DFT results

C7H13N3O3 in P21 by r2SCAN+rVV10 shifted to the HSE06 gap -> long-wavelength index of refraction 1.60, electronic contribution to the dielectric constant 2.57, real refractive index (589 nm) 1.62, double refraction at long wavelengths 0.072, birefringence Δn at 589 nm 0.078, constringence 53
CuMg₃Sn₂S₈ in Imm2, #44 by HSE06 -> largest unsigned sphere-projected magnetic moment among copper sites 0.49 μ_B, largest unsigned sphere-projected magnetic moment among sulfur sites 0.12 μ_B
C15 CaAl₂ in Fd-3m, #227 by r2SCAN -> small-sphere absorption in water over the 400–700 nm range 17 μm²/μm³, small-sphere absorption in water over the 700–1350 nm range 5.4 μm²/μm³
ZrRuPt2 in P4/mmm by r2SCAN -> imaginary part of the interband dielectric function at 3 eV 33, imaginary part of the interband dielectric function at 5 eV 10
Li₂CoIn₈ in P4/mmm, #123 by r2SCAN -> atomic volume 21.8 Å3/atom
Co₃Ge in P6₃/mmc, #194 by r2SCAN -> product of resistivity and electron mean free path along the least favourable axis 12.3 ×10⁻¹⁶ Ω m², spin polarisation of the current 76 %
Sr₃Pd₂Ga in Pnma, #62 by r2SCAN -> average partial charge on strontium by Bader partitioning 1.27 e, average partial charge on palladium by Bader partitioning -1.67 e, average partial charge on gallium by Bader partitioning -0.46 e
RbNa₃Pa₄O₁₂ in Im-3, #204 by r2SCAN -> hull distance 15 meV/atom, E_coh 6.49 eV atom⁻¹, volumetric mass density 6.99 g/cm³, E_form (SOC) -3.335 eV atom⁻¹
Ni₈ZnSn₂ in Immm, #71, Sn-119 Moessbauer spectrometry by r2SCAN -> tin isomer shift referenced to SnO₂ or CaSnO₃ 1.52 mm/s, Sn Mössbauer ΔEQ 0.88 mm/s, Sn-site Vzz -10.6 ×10²¹ V/m², η of the EFG at Sn 0.01
Ba₂Au₄GaSn₃ in P-4m2, #115 by r2SCAN -> imaginary part of the interband dielectric function at 3 eV 9.4, imaginary part of the interband dielectric function at 5 eV 6.2
KNaBe2F6 in C2/c by r2SCAN -> elastic shear modulus 24.5 GPa, Young's modulus of elasticity 62.1 GPa, Poisson's coefficient ν 0.27, volumetric mass density 2.64 g/cm³, inverse volume compressibility 44.6 GPa, universal anisotropic index 0.67
KAg4Hg3F12 in Im-3 by HSE06 -> theoretical electronic band gap 0.00 eV
Cs3Sr(AsO4)2 in C2/m by r2SCAN -> shortest As–O bond length 1.69 Å, shortest Sr–O bond length 2.49 Å, shortest Cs–O bond length 2.96 Å
RaMnO₂Br in Cmcm, #63 by HSE06 -> theoretical electronic band gap 4.60 eV
LiSc2TaO6 in R3 by r2SCAN shifted to the HSE06 gap -> no(589 nm) 2.04, refractive index at 589 nm for light polarized along c 1.98
TiTaPt2 in P4/mmm by r2SCAN -> reflectance at 450 nm 52 %, reflectance at 550 nm 58 %, reflectance at 633 nm 61 %, reflectance at 650 nm 62 %